With DFT-r2SCAN, we obtain for (V_N + O) near the interface of GaN(0001) with overlying Al2O3 (0.9 Å deep in GaN, interface 2, N-face (000-1) GaN/Al2O3) (remark: one site in one model; not checked against measurements) a passivation reaction energy E_r (products minus reactants) using O2 molecules as the reference, with the Fermi level halfway between the GaN band edges of -5.08 eV and a passivation reaction energy (negative if exothermic) from H2O, releasing H2 (Fermi level at mid-gap of GaN) of -2.59 eV. Calculations on a regular Si-Si bond with added O near the interface of SiO2 on relaxed Si0.25Ge0.75(001) (0.7 Å into the Si0.25Ge0.75 from interface 2) with HISS (remark: one site in one model; not checked against measurements) yield a passivation reaction energy E_r (products minus reactants) using O2 molecules as the reference, with the Fermi level halfway between the Si0.25Ge0.75 band edges of -4.47 eV and a passivation reaction energy (negative if exothermic) from H2O, releasing H2 (Fermi level at mid-gap of Si0.25Ge0.75) of -1.71 eV. Calculations on the complex of O with a Si dangling bond (three Si neighbors) in the vicinity of the Si(001)/HfSiO4 interface (0.6 Å from the bottom HfSiO4/Si(001) interface (interface 2), on the Si side) with HISS (remark: one site in one model; the site was built around H, so may be tight; a lower structure may be missing; the passivant also bonds to other atoms; includes a wider rearrangement of the stack; not checked against measurements) yield a passivation reaction energy ΔE_r (products minus reactants, O2 molecules as the atom reservoir, E_F at mid-gap of Si) of -2.82 eV and an energy of passivation by H2O with release of H2 (exothermic if negative), Fermi level at mid-gap of silicon of -0.07 eV.